FeCo2Ni9 (No. 123); r²SCAN; electrons per atom (filled shells, Fe 3d): 6.6; band centre from the Fermi level (filled shells, Fe 3d): -3.81 eV; electrons per atom (filled shells, Co 3d): 7.7; band centre from the Fermi level (filled shells, Co 3d): -3.09 eV; electrons per atom (filled shells, Ni 3d): 8.8; band centre from the Fermi level (filled shells, Ni 3d): -2.51 eV
Y2Au3Zn9 (No. 63); r²SCAN; electrons per atom (filled shells, Y 4d): 2.7; band centre from the Fermi level (filled shells, Y 4d): -2.27 eV; electrons per atom (filled shells, Au 5d): 9.7; band centre from the Fermi level (filled shells, Au 5d): -5.24 eV; electrons per atom (filled shells, Zn 3d): 10; band centre from the Fermi level (filled shells, Zn 3d): -7.61 eV
K2TlLaF8 (P2/m); r²SCAN; electrons per atom (filled shells, K 3p): 6.0; band centre from the valence band top (filled shells, K 3p): -9.17 eV; electrons per atom (filled shells, Tl 6s): 0.7; band centre from the valence band top (filled shells, Tl 6s): -4.25 eV; electrons per atom (filled shells, Tl 6p): 0.5; band centre from the valence band top (filled shells, Tl 6p): -2.29 eV
BaPtAuBi2 (No. 11); r²SCAN+rVV10; electrons per atom (filled shells, Ba 5p): 6.0; band centre from the Fermi level (filled shells, Ba 5p): -13.85 eV; electrons per atom (filled shells, Pt 5d): 9.2; band centre from the Fermi level (filled shells, Pt 5d): -3.25 eV; electrons per atom (filled shells, Au 5d): 9.8; band centre from the Fermi level (filled shells, Au 5d): -4.49 eV
CsRbNaAs (No. 164); r²SCAN+rVV10; electrons per atom (filled shells, Cs 5p): 5.9; band centre from the valence band top (filled shells, Cs 5p): -9.62 eV; electrons per atom (filled shells, Rb 4p): 6.0; band centre from the valence band top (filled shells, Rb 4p): -12.02 eV; electrons per atom (filled shells, As 4s): 1.8; band centre from the valence band top (filled shells, As 4s): -8.36 eV
LaPdIn (P-62m); r²SCAN; electrons per atom (filled shells, La 5d): 2.1; band centre from the Fermi level (filled shells, La 5d): -2.16 eV; electrons per atom (filled shells, La 4f): 0.2; band centre from the Fermi level (filled shells, La 4f): -1.66 eV; electrons per atom (filled shells, Pd 4d): 9.2; band centre from the Fermi level (filled shells, Pd 4d): -3.21 eV
ZrCo3Ga2 (P-3m1); r²SCAN; electrons per atom (filled shells, Zr 4d): 3.3; band centre from the Fermi level (filled shells, Zr 4d): -2.91 eV; electrons per atom (filled shells, Co 3d): 7.9; band centre from the Fermi level (filled shells, Co 3d): -2.10 eV; electrons per atom (filled shells, Ga 4s): 1.1; band centre from the Fermi level (filled shells, Ga 4s): -7.48 eV
Sc4Zr9Zn11 (No. 65); r²SCAN; electrons per atom (filled shells, Sc 3d): 2.1; band centre from the Fermi level (filled shells, Sc 3d): -1.38 eV; electrons per atom (filled shells, Zr 4d): 3.5; band centre from the Fermi level (filled shells, Zr 4d): -1.56 eV; electrons per atom (filled shells, Zn 3d): 9.9; band centre from the Fermi level (filled shells, Zn 3d): -7.19 eV
KF4 (No. 127); r²SCAN; electrons per atom (filled shells, K 3p): 6.0; band centre from the valence band top (filled shells, K 3p): -9.91 eV; electrons per atom (filled shells, F 2p): 5.2; band centre from the valence band top (filled shells, F 2p): -2.20 eV
LaAgCd (No. 187); r²SCAN; electrons per atom (filled shells, La 5d): 2.6; band centre from the Fermi level (filled shells, La 5d): -1.71 eV; electrons per atom (filled shells, La 4f): 0.2; band centre from the Fermi level (filled shells, La 4f): -1.20 eV; electrons per atom (filled shells, Ag 4d): 9.8; band centre from the Fermi level (filled shells, Ag 4d): -4.91 eV
MgZr5Zn6 (No. 71); r²SCAN; electrons per atom (filled shells, Zr 4d): 3.6; band centre from the Fermi level (filled shells, Zr 4d): -1.70 eV; electrons per atom (filled shells, Zn 3d): 9.9; band centre from the Fermi level (filled shells, Zn 3d): -7.31 eV
Cs4KReO6 (C2/m); r²SCAN; electrons per atom (filled shells, O 2p): 5.0; band centre from the valence band top (filled shells, O 2p): -1.61 eV
TlLu(CO3)2 (No. 15); r²SCAN; electrons per atom (filled shells, Lu 4f): 14; band centre from the valence band top (filled shells, Lu 4f): -2.16 eV; electrons per atom (filled shells, C 2p): 1.4; band centre from the valence band top (filled shells, C 2p): -6.09 eV; electrons per atom (filled shells, O 2p): 4.7; band centre from the valence band top (filled shells, O 2p): -3.21 eV
Li2B4O7 (I41cd); r²SCAN; electrons per atom (filled shells, B 2p): 1.1; band centre from the valence band top (filled shells, B 2p): -5.24 eV; electrons per atom (filled shells, O 2p): 5.0; band centre from the valence band top (filled shells, O 2p): -3.29 eV
TiCuGe (No. 189); r²SCAN; electrons per atom (filled shells, Ge 4p): 3.5; band centre from the Fermi level (filled shells, Ge 4p): -3.76 eV
eta-carbide W6Ni6C; r²SCAN; electrons per atom (filled shells, W 5d): 5.0; band centre from the Fermi level (filled shells, W 5d): -3.16 eV; electrons per atom (filled shells, Ni 3d): 8.8; band centre from the Fermi level (filled shells, Ni 3d): -2.46 eV; electrons per atom (filled shells, C 2p): 3.3; band centre from the Fermi level (filled shells, C 2p): -5.30 eV